Calculated properties

Q: What does r2SCAN+rVV10 give for IrTe6Br3 [R-3c]?
A: The energy separation between the two highest valence bands is 0.00 eV.

Task: estimate the r2SCAN+rVV10 result for Rb2AsH [Cmcm].
Answer: energy separation between the two highest valence bands 0.00 eV